First-principles data

Q: What does HISS give for an O vacancy near the o-Hf0.5Zr0.5O2(100)/a-SiO2 interface (0.7 Å into the orthorhombic Hf0.5Zr0.5O2 from interface 1, total charge 0, reaction: the O vacancy + H2 → 2 H on its cations) (remark: one path at one site in one model; the start was held apart, and is no minimum; the H2 is bound to the site; a doubtful saddle; no saddle lies above both ends; more than one step, with one saddle converged; not checked against measurements)?
A: The barrier for the forward reaction is 0.00 eV.

Task: estimate the HISS result for one Cl atom replacing one O atom in a-InGaZnO4 at a reduced density of 5.53 g/cm³ (mean over sites, Fermi level at the conduction band minimum, against ½Cl2 and ½O2) (remark: a learned potential made the glass; not checked against measurements; some of its traps are shallow in r2SCAN, and may ionise in a larger cell).
Answer: E_f (q = -1) 2.29 eV

Task: estimate the HSE06 hybrid DFT result for interstitial Sc in diamond cubic Si (space group Fd-3m) (charge +1, spin 1, about C3v symmetry, nucleus: Sc with 10 Si at 2.50 to 2.82 Å, part of the defect and with the most spin) (remark: transition-metal guests' couplings missed their lab check; the ground state is unsure; the orbital term is left out, and may be large).
Answer: ⁴⁵Sc principal hyperfine coupling constant (smallest in magnitude) -12.7 MHz, ⁴⁵Sc A-tensor principal component of intermediate magnitude -12.7 MHz, principal ⁴⁵Sc hyperfine coupling constant (largest in magnitude) -24.6 MHz and core-polarization contribution to the ⁴⁵Sc isotropic hyperfine coupling constant -38.1 MHz

Task: estimate the r²SCAN+rVV10 result for bis(acetylacetonato)dioxomolybdenum adsorbed on W(110) (clean surface) (1.48 nm² periodic slab model) (remark: the adsorbed molecule has a nearly broken bond).
Answer: closest approach of the molecule's O to any surface W atom 2.01 angstrom, closest approach of the molecule's C to any surface W atom 2.33 angstrom, closest approach of the molecule's Mo to any surface W atom 3.12 angstrom, largest relative Mo–O bond length change (elongation) in the adsorbed molecule 24 % and Q_Bader(adsorbate) -2.50 e

Task: estimate the PBEsol ΔSCF on r²SCAN+rVV10 geometries result for an O atom (in O2; bonded to O, and to Si of the surface) of reacted O2 (turned into CH3O2 (with CH3 from the slab, on Si)) on SiO2(101) (α-cristobalite, 4.9 Si–CH3 nm⁻²) (0.61 nm⁻² coverage) (remark: its lab check passed, but had no case like this; other products may be lower).
Answer: O 1s BE (vs. E_vac of the adsorbate-free surface, one-point calibration to experiment) 537.98 eV and O 1s binding energy shift relative to the substrate peak 1.18 eV

Task: estimate the RPBE//rev-vdW-DF2 result for Mo(CH3C(CH2)(CH3)N)((CH3)3CN) adsorbed on Mo(110) (remark: the same calculation in rev-vdW-DF2 missed its lab check; a ligand is bound by another atom than usual).
Answer: formation energy relative to Mo(s), CH4(g), NH3(g) and H2(g) 6.93 eV

Q: What does optB88-vdW//rev-vdW-DF2 give for decomposition of adsorbed CH2CH to adsorbed CH2 and adsorbed CH on the Rh(211) surface (remark: the same calculation in rev-vdW-DF2 missed its lab check)?
A: The transition-state energy relative to the adsorbed reactant is 1.10 eV.

Task: estimate the r²SCAN+rVV10 result for a neutral P atom on C's site in H-covered diamond(001)-2×1 (1.01 nm² simulation cell) (remark: a carrier lies partly on the slab's underside).
Answer: Bader charge of the P atom (in the second atomic layer) 2.18 e

Task: estimate the rev-vdW-DF2 result for N2O adsorbed on bare Co(0001) (coverage 1.19 per nm², intact) (remark: at best metastable, as a reacted form is lower in r2SCAN+rVV10).
Answer: length of the shortest adsorbate-to-surface N-Co bond 1.86 angstrom

Q: What does LDA on r²SCAN+rVV10 geometries give for a free-standing (001) film of 6 cation layers cut from polar orthorhombic (Pca21) ZrO2 (polar axis c, with 2 × (OH⁻ added on the positive face and H⁺ added on the negative face) per 27 Å² cell, faces named by its polarization as cut) (remark: not checked against measurements; the film left that phase as it relaxed, and what it became depends on the search)?
A: The slab energy in excess of the bulk crystal and free H2O at 0 K, divided by the total area of both surfaces is 0.217 J m⁻² and the E_rel w.r.t. monoclinic P21/c bulk and H2O(g) at 0 K is 100.3 meV per cation.

Q: What does RPA@PBEsol//r²SCAN+rVV10 give for SiMe3(OMe) adsorbed on fluorinated monoclinic HfO2(-111), with 18.3 F per nm² (coverage 0.76 per nm², intact) (remark: not checked against measurements; the surface is metastable, as it has a lower form; a bond of the surface opens)?
A: The ΔE_ads (negative means binding) is -1.15 eV.

Task: estimate the r2SCAN meta-GGA result for an In atom (bonded to 5 O; to 6 O without the defect; 2.70 Å from the defect) at an O vacancy (charge 0; the missing O was bonded to 3 In and 1 Zn; nearest metals Zn at 1.8 Å, In at 2.1 Å, In at 2.6 Å, In at 2.7 Å and Ga at 3.1 Å) in amorphous mixed oxide of indium, gallium and zinc in the atomic proportions 4:2:3 (remark: not checked against measurements; a learned potential made the glass; with the core hole its sign may differ).
Answer: initial-state In 1s core-level shift (CLS) from the mean In binding energy in the defect-free film 0.04 eV and initial-state ΔBE(In 1s) vs. the same atom without the defect 0.17 eV

Task: estimate the a collision-limit estimate on ωB97M-V//PBE0-D3(BJ) result for the gas-phase reaction Ta(CF3)Cl4 → TaCl4 + CF3 (remark: not checked against measurements).
Answer: log10 of an upper bound on the high-pressure rate constant in s⁻¹ at 200 °C -2.7, log10 of an upper bound on the high-pressure rate constant in s⁻¹ at 300 °C 1.1 and log10 of an upper bound on the high-pressure rate constant in s⁻¹ at 400 °C 3.7

Q: What does rev-vdW-DF2 give for Ta(HN(CH3)2)(N(CH3)2)4N adsorbed on N-terminated ε-TaN(10-11) (remark: some starts fell apart, so it may be short-lived)?
A: The Bader charge on the adsorbate (net) is -1.03 e, the work-function difference between the surface with and without the adsorbate, one adsorbate per 1.96 nm² is -1.06 eV and the highest unscaled harmonic adsorbate frequency ω_max is 3384 1/cm.

Task: estimate the HSE06 hybrid DFT result for Cu on Mg's site in MgO (space group Fm-3m) (in its lowest form at each charge) (remark: the supercell may bias an open shell's anisotropy; not checked against measurements).
Answer: biaxial strain coefficient of the defect formation energy ((001) plane, tensile positive), lowest value over all orientations, charge state 0 -51 meV/%, maximum dE_f/dε over defect orientations for biaxial tensile strain in the (001) plane, charge state 0 45 meV/%, strain sensitivity of the defect formation energy under [110] uniaxial tensile stress, signed minimum over orientations (q = 0) -24 meV/% and highest slope of formation energy vs. tensile strain among defect orientations, uniaxial stress along [110], charge 0 21 meV/%

Task: estimate the RPBE//rev-vdW-DF2 result for the reaction Ru(Cp)* → Ru(cyclo[CCHCHCHCH])* + H* on Ru(0001) precovered with 3.9 O per nm² (periodic surface cell of 1.02 square nanometres) (remark: the top lies below the separated reactants or products).
Answer: transition-state energy relative to the adsorbed reactant 1.33 eV, reverse barrier referenced to the products adsorbed separately -0.01 eV and coverage-induced shift of the transition-state energy from its clean-surface value, both relative to the gas phase 0.59 eV

Q: What does DFT (PBEsol) give for Hf-doped rutile TiO2 (6 Hf replacing Ti in 8 formula units) (SG Cm, 1 SQS cell, unstressed, ideal-rutile axes a ≤ b) (remark: not checked against measurements)?
A: The unit-cell edge length a is 4.783 angstrom, the lattice constant b is 4.783 angstrom, the lattice constant c is 3.144 angstrom, the V_f.u. is 35.96 Å^3 and the largest absolute difference between a cell angle and 90° is 0.4 deg.

Q: What does r²SCAN with semicore states give for an O atom (bonded to 1 In and 3 Ga at 1.85 to 2.36 Å) in amorphous mixed oxide of indium, gallium and zinc in the atomic proportions 2:2:1 (defect-free quenched configuration #5) (remark: such values missed their lab check; a learned potential made the glass)?
A: The ¹⁷O quadrupolar coupling constant C_Q is 2.94 MHz.

Q: What does HSE06 on r²SCAN+rVV10 geometries give for P42/nmc-phase HfO2 whose cation sites are 6.25% Ca and whose O sites are 3.12% vacant, the vacancies compensating the dopant (in-plane lattice fixed to the polar phase's (111) plane at +2% biaxial strain, most stable orientation of this phase, one Hf30Ca2O62 special quasirandom structure) (remark: not checked against measurements; the tetragonal cell is distorted, and is tetragonal only on average)?
A: The calculated band-gap energy (counting any defect levels) is 5.85 eV.

Q: What does DFT (PBEsol) give for Pd (space group No. 225) (tensile loading in the [110] direction, uniaxial stress state) (remark: not checked against measurements)?
A: The engineering tensile strain at peak stress is 10 %.

Q: What does r²SCAN (VASP) give for Te substituting for Ge at an extrinsic stacking fault (ESF) on (111) in Ge (space group No. 227) (in the q = 0 charge state) (remark: not checked against measurements; the reference site may not be converged; a lower structure may be missing)?
A: The segregation energy at the site closest to the fault plane (negative = bound) is -0.239 eV, the E_seg at the most stable site near the fault, negative for binding is -0.240 eV and the change in fault energy per 1% of sites, estimated for a dilute random solid solution is -16.3 mJ/m².

Task: estimate the scalar-relativistic MP2 result for an isolated Na⁰–Tc⁰ atom pair (lowest electronic state obtained, classical binary collision, repulsive part of the potential only, energy in the centre-of-mass frame) (remark: not checked against measurements; less sure, as one determinant describes the pair poorly).
Answer: σ_MT(E = 100 eV) 3.42 Å², σ_MT(E = 300 eV) 1.94 Å², σ_MT(E = 1000 eV) 0.959 Å² and σ_MT(E = 3000 eV) 0.453 Å²

Q: What does DD-PBE0 on HSE06 geometries give for a Si vacancy defect complexed with H at an interstitial site in β-SiC (3C polytype, charge -1, spin 1, about C3v symmetry, nucleus: C with 4 Si at 1.87 to 1.91 Å, 2.97 Å from the atom with the most spin, mean of 3 alike)?
A: The ¹³C Fermi contact term a is 5.10 MHz, the ¹³C anisotropic hyperfine parameter b (A∥ = a + 2b) is 1.43 MHz and the atomic spin population (Voronoi partitioning) is 0.025 electrons.

Task: estimate the HSE06 (relaxed in HSE06) result for a-InGaZnO (In:Ga:Zn = 2:1:2) with one O atom replaced by N (average over sites) (remark: a learned potential made the glass; not checked against measurements, and a related check on crystals missed).
Answer: charge-state transition level (0/-) under the CBM 0.79 eV, charge-state transition level (+/-) referenced to the VBM 1.70 eV and charge-state transition level (0/-) referenced to the VBM 1.56 eV